Simulation summary

ZnWO4 (zinc tungsten oxide) (P2/c, #13), hole transport by HSE06 with spin–orbit coupling => peak relaxation-time-normalized power factor at 300 K 30 ×10¹⁰ W/(m K² s), peak relaxation-time-normalized power factor at 600 K 41 ×10¹⁰ W/(m K² s), peak relaxation-time-normalized power factor at 900 K 43 ×10¹⁰ W/(m K² s)